Computed values

compound; system; method; remark; isotropic ¹¹⁹Sn hyperfine coupling constant A_iso [MHz]; A_dip(¹¹⁹Sn) (A∥ = A_iso + 2A_dip) [MHz]
rutile SnO2; Zn atom occupying a Sn lattice site complexed with an O monovacancy, charge +1, spin 1/2, about Cs symmetry, nucleus: Sn with 6 O at 2.04 to 2.08 Å, 4.77 Å from the atom with the most spin, mean of 2 alike; HSE; the isotropic part lacks core polarization; 13.1; -1.17